Computed values

HSE06@PBE gives tetragonal Sr₂ZrSnO₆ in P4/m (ε_biax = +1% in the (110) plane) a calculated band gap of 5.0 eV.

MACE-MPA-0 (machine-learned potential) gives orthorhombic Ti₃VCN₃ in Amm2 a shear modulus (Hill average) of 175.8 GPa, a Young's modulus (Hill average) of 433.2 GPa, a Poisson's ratio (Hill average) of 0.232, a longitudinal speed of sound in a polycrystal of 9.565 km/s, a transverse speed of sound in a polycrystal of 5.649 km/s and an elastic Debye temperature of 884.0 K.

PBE predicts that monoclinic MnFe₄Pd₁₁ in Cm has a mean distance from the Pd site to its 12 nearest neighbours of 2.749 Å.

r2SCAN gives Mg6SeSTe4 in P3 a calculated smallest direct gap of 2.622 eV.

PBEsol predicts that tetragonal Mg₆CdZnO₈ in P4/mmm (uniaxial strain ∥ [001]: +1%) has a lattice constant a of 4.313 Å, a lattice constant c of 8.666 Å, a density of 4.652 g/cm³, a mean distance to the nearest neighbour of 2.115 Å, a shortest distance from O to its first shell of neighbours of 2.035 Å and a longest distance from O to its first shell of neighbours of 2.298 Å.

GFN1-xTB (tight binding) predicts that rhombohedral SnSi₄CGe₄ in R3m (under an applied pressure of 3 GPa) has a volume of 21 Å³/atom.

Stillinger-Weber (force field) predicts that monoclinic Cd₇SSe₂Te₄ in Cm has a shear modulus (Hill average) of 24.62 GPa, a Young's modulus (Hill average) of 63.02 GPa, a Poisson's ratio (Hill average) of 0.280, a longitudinal speed of sound in a polycrystal of 3.743 km/s, a transverse speed of sound in a polycrystal of 2.070 km/s and an elastic Debye temperature of 219.3 K.

HSE06@PBE gives orthorhombic calcium carbonate in Pnma ((001)-plane biaxial strain: +2.4%, cell clamped out of plane) a calculated smallest direct gap of 6.932 eV.